Simulation summary

Crystal; Case; Functional; Remark; Result
non-crystalline Ga-Zn oxide of metal composition Ga:Zn = 2:1; "Ga atom (bonded to 5 O; to 4 O without the defect; 2.98 Å from the defect) at interstitial H (charge -1; as H on metal; nearest metals Ga at 1.6 Å, Zn at 1.8 Å, Ga at 3.0 Å, Ga at 3.1 Å and Ga at 3.2 Å)"; r²SCAN; "such values missed their lab check; a learned potential made the glass; usually not the lowest form at this charge; includes a lasting rearrangement of the glass"; "quadrupole interaction constant C_Q of the ⁷¹Ga nucleus -16.1 MHz; η (EFG) 0.36"
non-crystalline In-Ga oxide of metal composition In:Ga = 1:2; Ga atom (bonded to 4 O at 1.78 to 1.84 Å), non-defective cell, melt-quench realization 3; HSE06 on r2SCAN geometries; "such values missed their lab check; a learned potential made the glass"; quadrupole interaction constant C_Q of the ⁷¹Ga nucleus -19.1 MHz
amorphous In-Ga-Zn oxide (In:Ga:Zn = 2:3:1); "Ga atom (neighbours O at 1.81, 1.83 and 1.88 Å; H at 1.56 Å; nearest metal Ga at 2.78 Å; 1.56 Å from the defect) at interstitial H (charge -1; as H on metal; nearest metals Ga at 1.6 Å, Ga at 2.3 Å, Ga at 2.5 Å, Ga at 2.7 Å and Ga at 3.0 Å)"; LAK on r2SCAN geometries; "such values missed their lab check; a learned potential made the glass; usually not the lowest form at this charge"; "quadrupole interaction constant C_Q of the ⁷¹Ga nucleus -17.8 MHz; η (EFG) 0.56"
non-crystalline Ga-Zn oxide of metal composition Ga:Zn = 1:1; "Ga atom (bonded to 4 O; 3.06 Å from the defect) at interstitial H (charge -1; as H on metal; nearest metals Zn at 1.7 Å, Zn at 1.8 Å, Ga at 3.0 Å, Ga at 3.1 Å and Ga at 3.1 Å)"; r²SCAN; "such values missed their lab check; a learned potential made the glass; usually not the lowest form at this charge"; "quadrupole interaction constant C_Q of the ⁷¹Ga nucleus -17.1 MHz; η (EFG) 0.71"
amorphous Ga2O3 (a-Ga2O3); "Ga atom (bonded to 5 O; to 4 O without the defect; 2.50 Å from the defect) at an O vacancy (charge +2; the missing O was bonded to 3 Ga; nearest metals Ga at 2.2 Å, Ga at 2.5 Å, Ga at 2.5 Å, Ga at 3.0 Å and Ga at 3.6 Å)"; r²SCAN; "such values missed their lab check; a learned potential made the glass"; "quadrupole interaction constant C_Q of the ⁷¹Ga nucleus -25.0 MHz; η (EFG) 0.75"
non-crystalline In-Ga oxide of metal composition In:Ga = 1:5; "Ga atom (bonded to 5 O; 3.40 Å from the defect) at an O vacancy holding one H (charge +1; as H on metal; the missing O was bonded to 3 Ga; nearest metals Ga at 1.9 Å, Ga at 2.2 Å, Ga at 2.5 Å, Ga at 3.4 Å and Ga at 3.4 Å)"; HSE06 on r2SCAN geometries; "such values missed their lab check; a learned potential made the glass; includes a lasting rearrangement of the glass"; quadrupole interaction constant C_Q of the ⁷¹Ga nucleus 12.0 MHz